With HSE06 on r²SCAN geometries, we obtain for an O atom (bonded to 3 In; 3.47 Å from the defect) at an O vacancy holding one H (charge -1; as H on metal; the missing O was bonded to 3 In and 1 Zn; nearest metals In at 1.6 Å, In at 2.0 Å, Zn at 2.1 Å, In at 2.7 Å and In at 3.4 Å) in a-In–Ga–Zn–O with cation ratio In:Ga:Zn = 5:1:3 (remark: such values missed their lab check; a learned potential made the glass; it may ionize in a larger cell; metals trap two of the electrons, and in HSE06 such forms are almost never as stable as charge +1) a ¹⁷O quadrupolar coupling constant C_Q of 5.15 MHz.

Calculations on an O atom (bonded to 2 Ga and 1 Zn; 3.55 Å from the defect) at an O vacancy (charge 0; the missing O was bonded to 1 Ga and 3 Zn; nearest metals Zn at 1.5 Å, Zn at 1.6 Å, Zn at 1.9 Å, Ga at 1.9 Å and Zn at 3.7 Å) in amorphous Ga-Zn-O with Ga:Zn = 1:1 with HSE06 on r²SCAN geometries (remark: such values missed their lab check; a learned potential made the glass; the sign means little, as η is near 1) yield a ¹⁷O quadrupolar coupling constant C_Q of -4.66 MHz.

Calculations on an O atom (bonded to 2 In and 1 Ga; 3.32 Å from the defect) at an O vacancy holding one H (charge +1; as H on metal; the missing O was bonded to 3 In and 1 Ga; nearest metals In at 2.1 Å, In at 2.1 Å, Ga at 2.4 Å, In at 2.6 Å and In at 3.6 Å) in amorphous In-Ga oxide (In:Ga = 3:1) with HSE06 on r²SCAN geometries (remark: such values missed their lab check; a learned potential made the glass) yield a ¹⁷O quadrupolar coupling constant C_Q of 6.12 MHz.

Calculations on an O atom (bonded to 1 In and 2 Ga at 1.86 to 2.08 Å) in a-In–Ga–Zn–O with cation ratio In:Ga:Zn = 1:2:1 (pristine, quenched model 6) with HSE06 on r²SCAN geometries (remark: such values missed their lab check; a learned potential made the glass) yield a ¹⁷O quadrupolar coupling constant C_Q of 4.98 MHz.

With r2SCAN meta-GGA, we obtain for an O atom (bonded to 2 In and 2 Zn; 2.39 Å from the defect) at an O vacancy with one H 4.2 Å away (charge -1; as H on metal; the missing O was bonded to 1 In and 3 Zn; the metals nearest to the vacant site are Ga at 1.5 Å, In at 1.8 Å, Zn at 2.5 Å, Zn at 2.6 Å and Zn at 3.3 Å) in a-In–Ga–Zn–O with cation ratio In:Ga:Zn = 1:1:4 (remark: such values missed their lab check; a learned potential made the glass; metals trap two of the electrons, and in HSE06 such forms are almost never as stable as charge +1) a ¹⁷O quadrupolar coupling constant C_Q of -3.67 MHz and an asymmetry parameter η of the electric field gradient tensor of 0.51.

Calculations on an O atom (bonded to 2 In and 2 Zn; 3.50 Å from the defect) at an O vacancy (charge +2; the missing O was bonded to 1 In and 3 Zn; nearest metals Zn at 1.9 Å, Zn at 2.3 Å, In at 2.3 Å, Zn at 2.6 Å and Zn at 2.9 Å) in amorphous In-Zn-O with In:Zn = 1:2 with LAK on r²SCAN geometries (remark: such values missed their lab check; a learned potential made the glass) yield a ¹⁷O quadrupolar coupling constant C_Q of -1.57 MHz.

Calculations on an O atom (bonded to 4 Zn; 3.13 Å from the defect) at an O vacancy with one H 2.3 Å away (charge -1; as H on metal; the missing O was bonded to 1 In and 4 Zn; the metals nearest to the vacant site are Zn at 1.5 Å, Zn at 1.7 Å, Zn at 2.0 Å, Zn at 2.4 Å and In at 2.4 Å) in amorphous In-Zn-O with In:Zn = 1:5 with r2SCAN meta-GGA (remark: such values missed their lab check; a learned potential made the glass; it may ionize in a larger cell; metals trap two of the electrons, and in HSE06 such forms are almost never as stable as charge +1) yield a ¹⁷O quadrupolar coupling constant C_Q of 2.95 MHz and an asymmetry parameter η of the electric field gradient tensor of 0.85.

With HSE06 on r²SCAN geometries, we obtain for an O atom (bonded to 1 In and 2 Ga; 2.60 Å from the defect) at an O vacancy with one H 3.7 Å away (charge -1; as H on metal; the missing O was bonded to 1 In, 1 Ga and 1 Zn; the metals nearest to the vacant site are In at 2.2 Å, In at 2.6 Å, Ga at 3.3 Å, Zn at 3.6 Å and Ga at 3.8 Å) in a-In–Ga–Zn–O with cation ratio In:Ga:Zn = 2:1:1 (remark: such values missed their lab check; a learned potential made the glass; it may ionize in a larger cell; metals trap two of the electrons, and in HSE06 such forms are almost never as stable as charge +1; includes a lasting rearrangement of the glass) a ¹⁷O quadrupolar coupling constant C_Q of 4.91 MHz.

With HSE06 on r²SCAN geometries, we obtain for an O atom (bonded to 1 In, 2 Ga and 1 Zn; 3.38 Å from the defect) at an O vacancy with one H 4.1 Å away (charge -1; as H on metal; the missing O was bonded to 2 Ga and 1 Zn; the metals nearest to the vacant site are In at 2.0 Å, In at 2.1 Å, In at 2.4 Å, Ga at 2.8 Å and Ga at 3.5 Å) in non-crystalline InGaZnO4 (remark: such values missed their lab check; a learned potential made the glass; it may ionize in a larger cell; metals trap two of the electrons, and in HSE06 such forms are almost never as stable as charge +1) a ¹⁷O quadrupolar coupling constant C_Q of -2.28 MHz.

With r2SCAN meta-GGA, we obtain for an O atom (bonded to 1 In and 2 Ga; 2.66 Å from the defect) at an O vacancy (charge 0; the missing O was bonded to 2 In and 2 Ga; nearest metals Ga at 1.3 Å, In at 1.9 Å, In at 2.2 Å, Ga at 2.6 Å and Ga at 3.6 Å) in amorphous In-Ga-O with In:Ga = 1:1 (remark: such values missed their lab check; a learned potential made the glass) a ¹⁷O quadrupolar coupling constant C_Q of 5.49 MHz and an asymmetry parameter η of the electric field gradient tensor of 0.45.

Calculations on an O atom (bonded to 3 In and 1 Zn; 3.25 Å from the defect) at interstitial H (charge +1; as a hydroxyl; nearest metals Zn at 2.4 Å, In at 2.6 Å, In at 2.7 Å, In at 2.7 Å and Zn at 3.0 Å) in amorphous In-Zn oxide (In:Zn = 2:1) with LAK on r²SCAN geometries (remark: such values missed their lab check; a learned potential made the glass; includes a lasting rearrangement of the glass) yield a ¹⁷O quadrupolar coupling constant C_Q of 1.52 MHz.

With r2SCAN meta-GGA, we obtain for an O atom (bonded to 2 In and 2 Zn; 2.70 Å from the defect) at interstitial H (charge -1; as H on metal; nearest metals Zn at 1.6 Å, Zn at 1.7 Å, In at 3.1 Å, In at 3.4 Å and Zn at 3.4 Å) in a-In–Ga–Zn–O with cation ratio In:Ga:Zn = 5:1:6 (remark: such values missed their lab check; a learned potential made the glass; usually not the lowest form at this charge; includes a lasting rearrangement of the glass) a ¹⁷O quadrupolar coupling constant C_Q of 4.59 MHz and an asymmetry parameter η of the electric field gradient tensor of 0.58.

With r2SCAN meta-GGA, we obtain for an O atom (bonded to 3 Ga; 3.26 Å from the defect) at an O vacancy (charge 0; the missing O was bonded to 2 Ga and 1 Zn; nearest metals Ga at 1.2 Å, Ga at 1.6 Å, Zn at 2.5 Å, Ga at 3.1 Å and Ga at 3.3 Å) in amorphous Ga-Zn oxide (Ga:Zn = 5:1) (remark: such values missed their lab check; a learned potential made the glass) a ¹⁷O quadrupolar coupling constant C_Q of 5.77 MHz and an asymmetry parameter η of the electric field gradient tensor of 0.39.

With HSE06 on r²SCAN geometries, we obtain for an O atom (bonded to 4 In; 2.62 Å from the defect) at an O vacancy holding one H (charge +1; as H on metal; the missing O was bonded to 4 In; nearest metals In at 2.0 Å, In at 2.3 Å, In at 2.4 Å, In at 2.5 Å and In at 3.3 Å) in amorphous In-Ga-O with In:Ga = 2:1 (remark: such values missed their lab check; a learned potential made the glass; includes a lasting rearrangement of the glass) a ¹⁷O quadrupolar coupling constant C_Q of 1.96 MHz.

With r2SCAN meta-GGA, we obtain for an O atom (bonded to 2 In and 1 Ga; 2.92 Å from the defect) at an O vacancy (charge 0; the missing O was bonded to 2 In and 2 Ga; nearest metals Ga at 1.0 Å, Ga at 2.2 Å, In at 2.2 Å, In at 2.8 Å and Ga at 3.2 Å) in amorphous In-Ga-O with In:Ga = 1:5 (remark: such values missed their lab check; a learned potential made the glass) a ¹⁷O quadrupolar coupling constant C_Q of 4.01 MHz and an asymmetry parameter η of the electric field gradient tensor of 0.41.

Calculations on an O atom (bonded to 2 In and 1 Ga; 3.04 Å from the defect) at an O vacancy holding one H (charge +1; as H on metal; the missing O was bonded to 3 In; nearest metals In at 2.1 Å, In at 2.3 Å, In at 2.5 Å, In at 3.1 Å and In at 3.2 Å) in a-In–Ga–Zn–O with cation ratio In:Ga:Zn = 4:1:1 with r2SCAN meta-GGA (remark: such values missed their lab check; a learned potential made the glass) yield a ¹⁷O quadrupolar coupling constant C_Q of 4.72 MHz and an asymmetry parameter η of the electric field gradient tensor of 0.72.

Calculations on an O atom (bonded to 1 In, 1 Ga and 2 Zn; 3.74 Å from the defect) at interstitial H (charge -1; as a hydroxyl; nearest metals Zn at 2.6 Å, Zn at 2.7 Å, Zn at 2.9 Å, Ga at 3.0 Å and In at 3.2 Å) in a-In–Ga–Zn–O with cation ratio In:Ga:Zn = 1:3:6 with LAK on r²SCAN geometries (remark: such values missed their lab check; a learned potential made the glass; it may ionize in a larger cell; metals trap two of the electrons, and in HSE06 such forms are almost never as stable as charge +1) yield a ¹⁷O quadrupolar coupling constant C_Q of 2.21 MHz.

With LAK on r²SCAN geometries, we obtain for an O atom (bonded to 1 In and 2 Ga; 2.98 Å from the defect) at interstitial H (charge -1; as H on metal; nearest metals Ga at 1.6 Å, Ga at 1.8 Å, Zn at 2.8 Å, Ga at 3.1 Å and In at 3.2 Å) in a-In–Ga–Zn–O with cation ratio In:Ga:Zn = 1:4:1 (remark: such values missed their lab check; a learned potential made the glass; usually not the lowest form at this charge) a ¹⁷O quadrupolar coupling constant C_Q of 4.80 MHz.

With r2SCAN meta-GGA, we obtain for an O atom (bonded to 4 Zn; 3.95 Å from the defect) at interstitial H (charge +1; as a hydroxyl; nearest metals Zn at 2.4 Å, In at 2.7 Å, In at 2.7 Å, Zn at 2.9 Å and Zn at 3.0 Å) in amorphous In-Ga-Zn oxide (In:Ga:Zn = 2:1:3) (remark: such values missed their lab check; a learned potential made the glass) a ¹⁷O quadrupolar coupling constant C_Q of 1.73 MHz and an asymmetry parameter η of the electric field gradient tensor of 0.61.

With HSE06 on r²SCAN geometries, we obtain for an O atom (bonded to 2 In and 1 Ga; 3.44 Å from the defect) at interstitial H (charge -1; as H on metal; nearest metals In at 1.9 Å, In at 1.9 Å, In at 2.8 Å, Ga at 3.0 Å and Ga at 3.1 Å) in a-In–Ga–Zn–O with cation ratio In:Ga:Zn = 2:3:1 (remark: such values missed their lab check; a learned potential made the glass; usually not the lowest form at this charge; includes a lasting rearrangement of the glass) a ¹⁷O quadrupolar coupling constant C_Q of 5.34 MHz.

With HSE06 on r²SCAN geometries, we obtain for an O atom (bonded to 3 In and 1 Zn; 3.84 Å from the defect) at interstitial H (charge -1; as a hydroxyl; nearest metals Zn at 2.2 Å, In at 2.3 Å, In at 2.6 Å, In at 2.8 Å and In at 3.4 Å) in amorphous In-Zn oxide (In:Zn = 5:1) (remark: such values missed their lab check; a learned potential made the glass; it may ionize in a larger cell; metals trap two of the electrons, and in HSE06 such forms are almost never as stable as charge +1) a ¹⁷O quadrupolar coupling constant C_Q of -2.95 MHz.

With LAK on r²SCAN geometries, we obtain for an O atom (bonded to 1 In and 2 Ga; 3.37 Å from the defect) at interstitial H (charge +1; as a hydroxyl; nearest metals Ga at 2.4 Å, In at 2.6 Å, Ga at 2.7 Å, Ga at 2.7 Å and In at 3.2 Å) in a-In–Ga–Zn–O with cation ratio In:Ga:Zn = 3:2:1 (remark: such values missed their lab check; a learned potential made the glass) a ¹⁷O quadrupolar coupling constant C_Q of 5.05 MHz.

With r2SCAN meta-GGA, we obtain for an O atom (bonded to 2 In and 2 Zn; 2.68 Å from the defect) at interstitial H (charge -1; as a hydroxyl; nearest metals Zn at 2.3 Å, In at 2.5 Å, Zn at 2.5 Å, Zn at 2.7 Å and In at 3.0 Å) in amorphous In-Zn oxide (In:Zn = 1:1) (remark: such values missed their lab check; a learned potential made the glass; it may ionize in a larger cell; metals trap two of the electrons, and in HSE06 such forms are almost never as stable as charge +1; includes a lasting rearrangement of the glass) a ¹⁷O quadrupolar coupling constant C_Q of 2.48 MHz and an asymmetry parameter η of the electric field gradient tensor of 0.68.

Calculations on an O atom (bonded to 1 In and 3 Zn; 3.64 Å from the defect) at interstitial H (charge -1; as a hydroxyl; nearest metals In at 2.6 Å, Zn at 2.7 Å, In at 2.7 Å, Zn at 2.9 Å and Zn at 2.9 Å) in amorphous In-Zn-O with In:Zn = 1:3 with HSE06 on r²SCAN geometries (remark: such values missed their lab check; a learned potential made the glass; it may ionize in a larger cell; metals trap two of the electrons, and in HSE06 such forms are almost never as stable as charge +1; includes a lasting rearrangement of the glass) yield a ¹⁷O quadrupolar coupling constant C_Q of -2.46 MHz.